DFT results

Crystal, Functional, Remark, "log10 k_∞ (s⁻¹), upper bound, 200 °C", "log10 k_∞ (s⁻¹), upper bound, 300 °C", "log10 k_∞ (s⁻¹), upper bound, 400 °C"
the gas-phase reaction [AlMe2(OMe)]2 → 2 AlMe2(OMe), a collision-limit estimate on CCSD(T)//PBE0-D3(BJ), not checked against measurements, -7.1, -2.4, 0.9